Task: estimate the r2SCAN result for interstitial H near the interface of amorphous Y2O3 on amorphous SiO2 (1.3 Å into the amorphous SiO2 from interface 1, bonded to 1 O at charge +1, bonded to 1 Si at charge -1, Fermi level at the VBM of amorphous Y2O3, against H2 molecules) (remark: one site in one model; not checked against measurements).
Answer: formation energy, charge state +1 -2.28 eV and formation energy, charge state 0 2.37 eV

Task: estimate the HSE06 result for an O monovacancy close to the am-Al₂O₃/beta-Ga₂O₃(2̄01) heterointerface (3.7 Å into the amorphous Al2O3 from interface 1, at a site bonded to 3 Al, Fermi level at the VBM of β-Ga2O3, against O2 molecules) (remark: one site in one model; not checked against measurements).
Answer: formation energy, charge state +1 2.63 eV and formation energy, charge state 0 6.71 eV

Task: estimate the HSE06 result for an O vacancy holding one H in amorphous In-Hf-Zn oxide (In:Hf:Zn = 3:1:2) (mean over sites, Fermi level at the conduction band minimum, against ½O2 and ½H2) (remark: a learned potential made the glass; not checked against measurements).
Answer: formation energy of the defect in the +1 charge state 3.50 eV

Task: estimate the r2SCAN+rVV10//rev-vdW-DF2 result for hydrogen adatom on Si-terminated WSi₂(112) (tetragonal) bearing 4.0 preadsorbed N(CH₃)₂ groups per square nanometre (1.24 nm² cell) (remark: the same calculation in rev-vdW-DF2 missed its lab check on clean surfaces).
Answer: formation energy referenced to gas-phase H₂ -0.52 eV and adsorption energy relative to that on the clean surface (positive = destabilized) 0.16 eV

Q: What does RPBE//rev-vdW-DF2 give for I-precovered Mo(321) (5.4 I per nm²) with adsorbed COOH (1.11 nm² cell) (remark: the same calculation in rev-vdW-DF2 missed its lab check on clean surfaces)?
A: The formation energy w.r.t. H₂O(g) + CH₄(g) + H₂(g) is 2.60 eV and the adsorption energy relative to that on the clean surface (positive = destabilized) is 1.38 eV.

Task: estimate the HISS result for an O vacancy near the interface of amorphous Al2O3 on monolayer MoS2 (3.7 Å into the amorphous Al2O3 from interface 1, at a site bonded to 3 Al, Fermi level at the VBM of monolayer MoS2, against O2 molecules) (remark: one site in one model; not converged with the cell's size; not checked against measurements).
Answer: formation energy, charge state +1 4.35 eV

Task: estimate the HISS result for Zn on Si's site near the interface of amorphous SiO2 on amorphous InGaZnO4 (1.0 Å into the amorphous SiO2 from interface 1, at a site bonded to 4 O, Fermi level at the VBM of amorphous InGaZnO4, against hcp Zn and Si) (remark: one site in one model; not converged with the cell's size; a hybrid's energy for a metal is a doubtful reference; not checked against measurements).
Answer: formation energy, charge state 0 9.80 eV and formation energy, charge state -2 12.53 eV

Task: estimate the rev-vdW-DF2 result for CHC(CF₃)O adsorbed on the Ir (100) facet (remark: this method missed its lab check).
Answer: ΔE_f [CH₄(g)/H₂O(g)/HF(g)/H₂(g) reference] 4.05 eV

Task: estimate the HISS result for interstitial H near the interface of SiO2 on Ge(001) (1.0 Å into the amorphous SiO2 from interface 2, bonded to 1 O at charge +1, bonded to 1 Ge at charge -1, Fermi level at the VBM of Ge, against H2 molecules) (remark: one site in one model; not checked against measurements).
Answer: formation energy, charge state +1 0.15 eV

Task: estimate the HISS result for interstitial H near the interface of nitrided SiO2 on Si(110) (5.1 Å into the amorphous SiO2 from interface 2, bonded to 1 O at charge +1, bonded to 1 Si at charge -1, Fermi level at the VBM of Si, against H2 molecules) (remark: one site in one model; its depth differs with its charge; not checked against measurements).
Answer: formation energy, charge state +1 0.40 eV and formation energy, charge state -1 2.41 eV

Q: What does HSE06 give for amorphous gallium zinc oxide (Ga:Zn = 1:1 in atomic ratio) with interstitial fluorine (mean over 4 sites with 2 Zn around the defect's anion, Fermi level at the conduction band minimum, against ½F2) (remark: a learned potential made the glass; not checked against measurements)?
A: The formation energy of the defect in the -1 charge state is -3.72 eV.

Q: What does r2SCAN give for H_i in the interfacial region of HfO₂ on Ge(001) (5.3 Å into the Ge from interface 2, the lower (001) face of Ge against HfO2, bonded to 2 Ge at charge +1, bonded to 1 Ge at charge -1, Fermi level at the VBM of Ge, against H2 molecules) (remark: one site in one model; its depth differs with its charge; not checked against measurements)?
A: The formation energy, charge state +1 is 1.31 eV.

Q: What does HISS give for an As vacancy near the interface of pseudomorphic In0.5Ga0.5As on InP(001) (3.7 Å into the In0.5Ga0.5As from interface 1, at a site bonded to 2 Ga + 2 In, Fermi level at the VBM of In0.5Ga0.5As, against grey As) (remark: one site in one model; not checked against measurements)?
A: The formation energy, charge state +3 is 2.51 eV, the formation energy, charge state +2 is 2.74 eV, the formation energy, charge state +1 is 2.39 eV, the formation energy, charge state 0 is 3.39 eV and the formation energy, charge state -2 is 5.76 eV.

Task: estimate the HSE06 result for near-interface oxygen vacancy in a-ZrO₂/a-Al₂O₃ (2.0 Å into the amorphous ZrO2 from interface 1, at a site bonded to 3 Zr, Fermi level at the VBM of amorphous ZrO2, against O2 molecules) (remark: one site in one model; the defect moves or rebonds away from this site; not converged with the cell's size; a lower structure may be missing; not checked against measurements).
Answer: formation energy, charge state +2 -2.31 eV

Q: What does optB88-vdW//rev-vdW-DF2 give for H/Rh(211) (EtCp precoverage 2.2 nm⁻²) (1.78 nm² cell) (remark: the same calculation in rev-vdW-DF2 missed its lab check on clean surfaces; the search may have missed a lower arrangement of the layer)?
A: The formation energy referenced to gas-phase H₂ is -0.44 eV.

Q: What does r2SCAN give for substitutional La at the Si site near the interface between SiO₂ and the polar faces of 4H-SiC (3.0 Å into the amorphous SiO2 from interface 2, the C face, (000-1), of 4H-SiC against SiO2, at a site bonded to 1 C + 3 O, Fermi level at the VBM of 4H-SiC, against double hcp La and Si) (remark: one site in one model; includes a wider rearrangement of the stack; not converged with the cell's size; not checked against measurements)?
A: The formation energy, charge state +1 is -0.22 eV.

Q: What does optB88-vdW//rev-vdW-DF2 give for H adatom on the Ni-terminated (100) facet of δ-Ni₂Si, with lattice parameters b < a < c and 2.9 CH₂CHCH₂ per nm² preadsorbed (1.05 nm² cell) (remark: the same calculation in rev-vdW-DF2 missed its lab check on clean surfaces)?
A: The formation energy referenced to gas-phase H₂ is -0.24 eV and the adsorption energy relative to that on the clean surface (positive = destabilized) is -0.02 eV.

Q: What does optB88-vdW//rev-vdW-DF2 give for atomic H adsorbed on Co/Si-terminated CoSi(100) precovered with 1.9 (Cp) per nm² (1.56 nm² cell) (remark: the same calculation in rev-vdW-DF2 missed its lab check on clean surfaces)?
A: The formation energy referenced to gas-phase H₂ is -0.25 eV.

Task: estimate the rev-vdW-DF2 result for SiH₃SiHSiH₃ on Si-terminated CoSi₂(111) with a preadsorbed CO density of 3.6 × 10¹⁴ cm⁻² (1.12 nm² cell) (remark: this method missed its lab check on clean surfaces; an adsorbed state may be short-lived).
Answer: ΔE_f [SiH₄(g)/H₂(g) reference] -0.82 eV

Q: What does HSE06 give for interstitial O in amorphous In-Ga-Zn oxide (In:Ga:Zn = 2:1:2) (at a site where it rests at charge 0 as a peroxide ion, with O bonded to Ga at 2.12 Å, In at 2.23 Å, and O bonded to Ga at 1.94 Å, Zn at 1.97 Å, Fermi level at the conduction band minimum, against ½O2) (remark: a learned potential made the glass; not checked against measurements, and a related check on crystals missed; one site in one model)?
A: The formation energy of the defect in the -2 charge state is -0.87 eV.

Q: What does rev-vdW-DF2 give for Rh(C₂H₄) adsorbed on the Al/Rh-terminated (110) surface of RhAl precovered with Al at 11.9 nm⁻² (1.01 nm² cell) (remark: this method missed its lab check on clean surfaces)?
A: The formation energy relative to Rh(s), CH₄(g) and H₂(g) is 0.02 eV and the adsorption energy relative to that on the clean surface (positive = destabilized) is -1.98 eV.

Task: estimate the rev-vdW-DF2 result for CHCHCHCHCCHCH adsorbed on Al/Cu-terminated η2-CuAl(001) (axes b < c < a) (remark: this method missed its lab check).
Answer: ΔE_f [CH₄(g)/H₂(g) reference] 8.11 eV

Q: What does r2SCAN+rVV10//rev-vdW-DF2 give for atomic N on the (0001) facet of Ru precovered with 1.9 MeCp ligands per square nanometre (1.59 nm² cell) (remark: the same calculation in rev-vdW-DF2 missed its lab check on clean surfaces)?
A: The ΔE_f [NH₃(g)/H₂(g) reference] is -0.38 eV.

Q: What does rev-vdW-DF2 give for CH₃CCHCCH adsorbate on NiAl(100), Al-terminated (remark: this method missed its lab check)?
A: The ΔE_f [CH₄(g)/H₂(g) reference] is 4.32 eV.

Task: estimate the optB88-vdW//rev-vdW-DF2 result for Ni(CH2CHCH2)Cp adsorbed on Ni/Si-terminated NiSi(111) precovered with 2.6 N(CH3)2 per nm² (1.16 nm² cell) (remark: the same calculation in rev-vdW-DF2 missed its lab check on clean surfaces).
Answer: energy of formation relative to gaseous CpNi(C3H5) -1.46 eV

Task: estimate the HSE06 result for O at an interstitial site near the interface between (001)-oriented bixbyite In₂O₃ and an amorphous Al₂O₃ overlayer (0.0 Å into the amorphous Al2O3 from interface 2, bonded to 1 Al + 1 In + 1 O at charge +2, bonded to 4 In at charge -2, Fermi level at the VBM of bixbyite In2O3, against O2 molecules) (remark: one site in one model; the defect moves or rebonds away from this site; its depth differs with its charge; not checked against measurements).
Answer: formation energy, charge state -1 4.40 eV and formation energy, charge state -2 6.56 eV

Q: What does r2SCAN give for hydrogen interstitial near the heterointerface of an amorphous Al₂O₃ film on amorphous InGaZnO₄ (5.2 Å into the amorphous Al2O3 from interface 2, bonded to 1 O at charge +1, bonded to 1 Al at charge -1, Fermi level at the VBM of amorphous InGaZnO4, against H2 molecules) (remark: one site in one model; its depth differs with its charge; not checked against measurements)?
A: The formation energy, charge state -1 is 3.55 eV.

Q: What does optB88-vdW//rev-vdW-DF2 give for SiCl2I adsorbed on Sc/Si-terminated ScSi(010) (axes c < a < b) (remark: the same calculation in rev-vdW-DF2 missed its lab check)?
A: The ΔE_f [HCl(g)/SiH₄(g)/HI(g)/H₂(g) reference] is -5.11 eV.

Q: What does optB88-vdW//rev-vdW-DF2 give for AlClF adsorbate on D0₂₃-type ZrAl₃(110), Al termination (remark: the same calculation in rev-vdW-DF2 missed its lab check)?
A: The E_form using solid Al and HCl, HF and H₂ gases as references is -3.87 eV.

Task: estimate the r2SCAN result for Cl_O in amorphous In-Ga-Zn-O (In:Ga:Zn = 1:4:1) (mean over sites, Fermi level at the conduction band minimum, against ½Cl2 and ½O2) (remark: a learned potential made the glass; not checked against measurements).
Answer: formation energy of the defect in the +1 charge state 2.00 eV

Q: What does DD-PBE0 give for F interstitial in amorphous InGaZnO₄ (at a site where it rests at charge -1 as a fluoride ion, with F bonded to Ga at 1.94 Å, Zn at 2.00 Å, Fermi level at the conduction band minimum, against ½F2) (remark: a learned potential made the glass; not checked against measurements; one site in one model; includes a lasting rearrangement of the glass)?
A: The formation energy of the defect in the -1 charge state is -3.63 eV.

Q: What does r2SCAN give for interstitial H near the interface of nitrided SiO2 on Si0.75Ge0.25(110) strained to Si (5.1 Å into the amorphous SiO2 from interface 2, bonded to 1 O at charge +1, bonded to 1 Si at charge -1, Fermi level at the VBM of Si0.75Ge0.25, against H2 molecules) (remark: one site in one model; its depth differs with its charge; not checked against measurements)?
A: The formation energy, charge state +1 is 1.15 eV and the formation energy, charge state -1 is 1.52 eV.